Calculated properties

Calculations on alpha-WB (I4<sub>1</sub>/amd) with rev-vdW-DF2 yield an electronic density of states near the Fermi level (within about 0.2 eV) of 0.306 states/eV per atom.
With WC, we obtain for Cs2PbSe3 (C2/m) (at 1.5 GPa) a volume of 35 Å³ per atom.
Calculations on wurtzite GaAs (ε<sub>biax</sub> = +0.75% in the (0001) plane) with RPBE yield a lowest optical-branch frequency at the BZ center (negative for an imaginary mode) of 54.11 cm-1.
Calculations on trigonal Ge<sub>2</sub>Sb<sub>2</sub>Te<sub>5</sub> (ε_[11-20] = +2%, uniaxial) with rev-vdW-DF2 yield a mean transverse strain ε<sub>trans</sub> of -0.573 %.